DFT results

* single iridium adatom at the B-type step edge, with its triangular microfacet, on platinum (111): transition-state theory on r2SCAN+rVV10 with PBEsol's prefactor (remark: this method missed its lab check on barriers; functionals disagree on its spin; the slab's magnetism may be an artefact) k_edge per path for hopping along the step foot (T = 25 °C) 0.21 s⁻¹, k_edge per path for hopping along the step foot (T = 100 °C) 81 s⁻¹, k_edge per path for hopping along the step foot (T = 250 °C) 74000 s⁻¹, k_edge per path for hopping along the step foot (T = 400 °C) 3.2e+06 s⁻¹
* gallium zinc oxide (amorphous, 2 Ga per 1 Zn), O atom (bonded to 3 Ga at 1.84 to 1.86 Å), defect-free, melt-quenched sample 3: LAK on r2SCAN geometries (remark: such values missed their lab check; a learned potential made the glass) nuclear quadrupole coupling constant C_Q of ¹⁷O 5.33 MHz
* an O vacancy near the interface of amorphous ZrO2 on amorphous Al2O3, 0.6 Å into the amorphous ZrO2 from interface 1: TASK (remark: one site in one model; the same calculation in HSE06 missed its lab check) ε(+1/0) − E_VBM, a-ZrO2 3.56 eV
* MgZnO2 (Pmc21) with Ce replacing 6.25% of the Zn atoms, i.e. 1.3×10²¹ Ce atoms per cm³, non-SOC calculation, ordered alloy host at its undoped r2SCAN lattice constants, periodic neutral impurity array: TASK on r2SCAN geometries (remark: the same calculation in HSE06 missed its lab check) calculated bandgap shift of the undoped host with the same number of added electrons and a uniform compensating background -0.095 eV, blue shift of the absorption edge of the undoped host at the same electron concentration in jellium 0.948 eV, optical effective mass of the undoped host with the same number of electrons added in a jellium background 0.512 m0, unscreened ħω_p (undoped host, same electron count, jellium background) 1.89 eV
* Pca2_1 HfO2:(Gd,Si) with 12.5% Gd and 6.25% Si on the cation sublattice and 3.12% charge-compensating V_O on the O sublattice, cell relaxed to zero stress, single Hf26Gd4Si2O62 SQS, all units switched together via the tetragonal structure: HSE06 on r2SCAN+rVV10 geometries (remark: the polar phase is strongly distorted; includes an atom's hop to another site; the tetragonal structure is distorted; 4f levels left out) calculated band gap E_g (at the transition state) 5.3 eV
* a Si vacancy with added H near the interface of Si2N2O on Si(001), 3.5 Å into the Si from interface 1: TASK (remark: one site in one model; the same calculation in HSE06 missed its lab check) thermodynamic transition level ε(-1/-2) relative to the Si valence band maximum 0.97 eV
* parallel bilayer of WSi2N4 sliding from AbBcBbA BcCaCcB to AbBcBbA CaAbAaC stacking, in-plane lattice strained -2% along both axes, site letters run upward, cations lowercase and anions uppercase: HSE06-D3(BJ) on r2SCAN+rVV10 geometries (remark: not checked against measurements) change in electrostatic potential difference across the slab (vacuum above minus vacuum below) -204.7 mV, magnitude of ΔP_2D/2 on switching (out-of-plane dipole per unit area) 0.906 pC/m
* indium gallium oxide (amorphous, 1 In per 1 Ga), Ga atom (bonded to 5 O; 2.91 Å from the defect) at interstitial H (charge -1; as a hydroxyl; nearest metals Ga at 2.5 Å, In at 2.5 Å, In at 2.7 Å, In at 2.7 Å and In at 2.8 Å): HSE06 on r2SCAN geometries (remark: such values missed their lab check; a learned potential made the glass; it may ionize in a larger cell; metals trap two of the electrons, and in HSE06 such forms are almost never as stable as charge +1; includes a lasting rearrangement of the glass) ⁷¹Ga QCC (C_Q) -16.5 MHz
* HfO2/SiO2 on a (110)-oriented silicon substrate, O atom (bonded to 4 Hf at 2.07 to 2.43 Å; 2.7 Å from the defect's centre; 4.2 Å into the amorphous HfO2 from the SiO2/HfO2 interface nearest the channel's lower face) at an O vacancy (charge +1; spin moment 1 μB; 4.8 Å into the amorphous HfO2 from the SiO2/HfO2 interface nearest the channel's upper face) in a stack: HSE06 (remark: one small model of the interface) ground-state intrinsic atomic orbital charge q_IAO of O -0.81 e
* amorphous In2O3 (a-In2O3), O atom (of a hydroxyl; neighbours In at 2.32 Å (which has 6 O), In at 2.32 Å (5 O), In at 2.38 Å (5 O); H at 0.977 Å; 0.98 Å from the defect) at an O vacancy holding two H (charge +2; as one H on metal and a hydroxyl; the missing O was bonded to 4 In; nearest metals In at 2.1 Å, In at 2.1 Å, In at 2.4 Å, In at 2.6 Å and In at 3.5 Å): HSE06 ΔSCF on r2SCAN geometries (remark: a learned potential made the glass; without the cell's charged background, about 0.2 eV higher per unit of positive charge) E_B(O 1s) − ⟨E_B(O 1s, defect-free film)⟩ 2.30 eV
* indium gallium oxide (amorphous, 1 In per 5 Ga), Ga atom (bonded to 5 O; 3.78 Å from the defect) at an O vacancy holding one H (charge -1; as H on metal; the missing O was bonded to 3 Ga; nearest metals Ga at 1.8 Å, Ga at 1.8 Å, Ga at 2.6 Å, Ga at 3.4 Å and Ga at 3.5 Å): r²SCAN (remark: such values missed their lab check; a learned potential made the glass; metals trap two of the electrons, and in HSE06 such forms are almost never as stable as charge +1; includes a lasting rearrangement of the glass) ⁷¹Ga QCC (C_Q) -16.7 MHz, electric-field-gradient (EFG) asymmetry η 0.67
* isolated slab with 6 metal-atom layers built from bulk ferroelectric Pca21 HfO2 in the (001) orientation, polar axis: c, cell area: 26 Å², H2O uptake: 1 per face per cell, face labels: as-cut polarization: r2SCAN+rVV10 (remark: not checked against measurements; the film left that phase as it relaxed, and what it became depends on the search) mean M–(μ_3-O) bond distance on the face with negative bound charge 2.11 Å, mean Bader charge q_B of oxygen with 3 cation neighbours at the negatively polarised face -1.33 e